Calculated properties

When orthorhombic Rb₂LiFeMo₃O₁₂ in Pnma is calculated with r2SCAN+U, the crystal density is 3.89 g/cm³ and the energy relative to the most stable decomposition products is 1 meV/atom.